DFT results

[DFT (PBE)] trigonal CrMoCN (P3m1, trigonal), (112̄0) surface, 8.4 Å thick (remark: doubtful): mean nearest-neighbour (NN) spacing = 1.988 Å, extent of the slab's atomic coordinates along the surface normal = 6.944 Å, shortest interatomic contact = 1.859 Å
[DFT (PBEsol)] Zr, (10-10) film, about 11 Å thick, with Ta for the outermost Zr: mean nearest-neighbour (NN) spacing = 2.924 Å, height difference Δz between the highest and lowest atoms = 8.251 Å, distance from a substituent to the closest unsubstituted atom of the slab = 2.856 Å
[DFT (PBE)] hexagonal CdS (P6₃mc, hexagonal), (101̄0) surface, 3.6 Å thick: mean nearest-neighbour (NN) spacing = 2.467 Å, extent of the slab's atomic coordinates along the surface normal = 2.321 Å, shortest interatomic contact = 2.466 Å
[DFT-LDA] tetragonal MgCuO₂ (I4₁/amd, tetragonal), (001) surface, 6.8 Å thick: mean nearest-neighbour (NN) spacing = 2.001 Å, extent of the slab's atomic coordinates along the surface normal = 4.647 Å, shortest interatomic contact = 2.000 Å
[DFT-LDA] trigonal YSc₂N₃ (P3̄m1, trigonal), (101̄0) surface, 5.6 Å thick: mean nearest-neighbour (NN) spacing = 2.009 Å, extent of the slab's atomic coordinates along the surface normal = 4.127 Å, shortest interatomic contact = 1.964 Å
[DFT (PBE)] CdZnSeTe (P3m1), (11-20) surface, 4.3 Å film: mean nearest-neighbour (NN) spacing = 2.517 Å, extent of the slab's atomic coordinates along the surface normal = 3.088 Å, shortest interatomic contact = 2.408 Å
[DFT (PBE)] monoclinic Be₃Zn₃S₄Se₂ (Cm, monoclinic), (010) surface, 16.8 Å thick: mean nearest-neighbour (NN) spacing = 2.169 Å, extent of the slab's atomic coordinates along the surface normal = 15.31 Å, shortest interatomic contact = 2.026 Å
[DFT (PBE)] Th2S3-type Ti2O3 (Pnma), (001) surface, 12.3 Å film: mean nearest-neighbour (NN) spacing = 2.003 Å, extent of the slab's atomic coordinates along the surface normal = 11.44 Å, shortest interatomic contact = 1.849 Å
[DFT (PBE)] hexagonal HfAl (P6̄m2, hexagonal), (112̄0) surface, 6.1 Å thick: mean nearest-neighbour (NN) spacing = 2.844 Å, extent of the slab's atomic coordinates along the surface normal = 4.472 Å, shortest interatomic contact = 2.800 Å
[DFT (PBE)] monoclinic KSb (P2₁/c, monoclinic), (010) surface, 10.6 Å thick: mean nearest-neighbour (NN) spacing = 3.199 Å, extent of the slab's atomic coordinates along the surface normal = 9.345 Å, shortest interatomic contact = 2.766 Å
[DFT (PBEsol)] delta′-NbN, (101̄0) surface, 10.2 Å thick: mean nearest-neighbour (NN) spacing = 2.152 Å, extent of the slab's atomic coordinates along the surface normal = 9.014 Å, shortest interatomic contact = 2.118 Å
[r2SCAN+D3(BJ)] rhombohedral Cd₂I₃Cl (R3̄m, rhombohedral), sheet, 3 layers thick: mean nearest-neighbour (NN) spacing = 2.871 Å, height difference Δz between the highest and lowest atoms = 17.23 Å, mean interlayer spacing ⟨d⟩ = 6.843 Å
[DFT (PBEsol)] orthorhombic InS, (010) surface, 16.0 Å thick: mean nearest-neighbour (NN) spacing = 2.549 Å, extent of the slab's atomic coordinates along the surface normal = 13.28 Å, shortest interatomic contact = 2.525 Å
[DFT (PBEsol)] CuPt-ordered InGaSb₂ (R3m, rhombohedral), (112̄0) surface, 8.9 Å thick: mean nearest-neighbour (NN) spacing = 2.689 Å, extent of the slab's atomic coordinates along the surface normal = 7.658 Å, shortest interatomic contact = 2.638 Å
[DFT (PBE)] tetragonal SnSiO₄ (I4₁/amd, tetragonal), (110) surface, 9.3 Å thick: mean nearest-neighbour (NN) spacing = 1.742 Å, extent of the slab's atomic coordinates along the surface normal = 8.948 Å, shortest interatomic contact = 1.652 Å
[DFT (PBE)] orthorhombic Cd₂SiO₄ (Pbam, orthorhombic), (010) surface, 9.7 Å thick: mean nearest-neighbour (NN) spacing = 1.929 Å, extent of the slab's atomic coordinates along the surface normal = 8.040 Å, shortest interatomic contact = 1.744 Å
[DFT-LDA] Sn2CGe (R3m), (11-20) surface, 7.7 Å film: mean nearest-neighbour (NN) spacing = 2.258 Å, extent of the slab's atomic coordinates along the surface normal = 7.260 Å, shortest interatomic contact = 2.098 Å
[DFT (PBEsol)] orthorhombic IrPtGeSi (Pmn2₁, orthorhombic), (100) surface, 3.6 Å thick: mean nearest-neighbour (NN) spacing = 2.373 Å, extent of the slab's atomic coordinates along the surface normal = 2.971 Å, shortest interatomic contact = 2.323 Å
[DFT (PBEsol)] scotlandite (PbSO₃), (010) surface, 5.3 Å thick: mean nearest-neighbour (NN) spacing = 1.705 Å, extent of the slab's atomic coordinates along the surface normal = 4.793 Å, shortest interatomic contact = 1.487 Å
[DFT (PBE)] trigonal HfZrVN₃ (P3m1, trigonal), (112̄0) surface, 9.5 Å thick (remark: doubtful): mean nearest-neighbour (NN) spacing = 2.070 Å, extent of the slab's atomic coordinates along the surface normal = 7.906 Å, shortest interatomic contact = 1.876 Å
[DFT (PBEsol)] orthorhombic HfSnO₄ (Cmmm, orthorhombic), (010) surface, 13.7 Å thick: mean nearest-neighbour (NN) spacing = 2.021 Å, extent of the slab's atomic coordinates along the surface normal = 13.16 Å, shortest interatomic contact = 1.968 Å
[r2SCAN meta-GGA] In₁₀AlGaTe₁₂, sheet: mean nearest-neighbour (NN) spacing = 2.764 Å, height difference Δz between the highest and lowest atoms = 5.630 Å, cell parameter a = 8.585 Å, lattice parameter b = 11.36 Å, average distance from Ga to its 4 nearest neighbors = 2.693 Å, average distance from Al to its 4 nearest neighbors = 2.682 Å
[DFT (PBE)] cubic CdO (Fm3̄m, cubic), (001) surface, 11.9 Å thick: mean nearest-neighbour (NN) spacing = 2.384 Å, extent of the slab's atomic coordinates along the surface normal = 9.569 Å, shortest interatomic contact = 2.377 Å
[PBE+D3(BJ)] orthorhombic MoReS₄ (Pmma, orthorhombic), sheet, 3 layers thick: mean nearest-neighbour (NN) spacing = 2.389 Å, height difference Δz between the highest and lowest atoms = 15.40 Å, mean interlayer spacing ⟨d⟩ = 6.050 Å
[DFT (PBEsol)] trigonal MgZnSe₂ (P3m1, trigonal), (112̄0) surface, 4.1 Å thick: mean nearest-neighbour (NN) spacing = 2.405 Å, extent of the slab's atomic coordinates along the surface normal = 2.575 Å, shortest interatomic contact = 2.373 Å
[DFT (PBE)] rhombohedral Ga₃Al₂P₄As (R3m, rhombohedral), (112̄0) surface, 5.9 Å thick: mean nearest-neighbour (NN) spacing = 2.371 Å, extent of the slab's atomic coordinates along the surface normal = 4.585 Å, shortest interatomic contact = 2.341 Å
[DFT (PBEsol)] delta-TiN, (110) surface, 8.9 Å thick: mean nearest-neighbour (NN) spacing = 2.037 Å, extent of the slab's atomic coordinates along the surface normal = 7.400 Å, shortest interatomic contact = 1.982 Å
[DFT (PBEsol)] orthorhombic CaBi₂ (Cmcm, orthorhombic), (110) surface, 9.1 Å thick: mean nearest-neighbour (NN) spacing = 3.150 Å, extent of the slab's atomic coordinates along the surface normal = 7.529 Å, shortest interatomic contact = 3.104 Å
[DFT (PBEsol)] w-BN (P6₃mc, hexagonal), (101̄0) surface, 4.4 Å thick: mean nearest-neighbour (NN) spacing = 1.418 Å, extent of the slab's atomic coordinates along the surface normal = 3.966 Å, shortest interatomic contact = 1.418 Å
[rev-vdW-DF2] orthorhombic PbSn₂O₃ (Pmmn, orthorhombic), sheet, 2 layers thick: mean nearest-neighbour (NN) spacing = 2.221 Å, height difference Δz between the highest and lowest atoms = 7.609 Å, mean interlayer spacing ⟨d⟩ = 5.014 Å
[DFT (PBEsol)] rhombohedral Li₂NbBiO₆ (R3̄, rhombohedral), (112̄0) surface, 7.8 Å thick: mean nearest-neighbour (NN) spacing = 1.935 Å, extent of the slab's atomic coordinates along the surface normal = 7.123 Å, shortest interatomic contact = 1.767 Å
[r2SCAN+D3(BJ)] monoclinic Sn₂S₃Se (C2/m, monoclinic), sheet, layer number N = 1: mean nearest-neighbour (NN) spacing = 2.587 Å, height difference Δz between the highest and lowest atoms = 3.261 Å, cell parameter a = 3.701 Å, lattice parameter b = 12.79 Å